Au3Cu8 (space group C2/m)
functional: HSE06
formation energy: -0.06 eV per atom

Ta4Al2CN (space group P-3m1)
functional: LDA
remark: doubtful: it includes the strain energy of another functional's geometry
formation energy: -0.77 eV per atom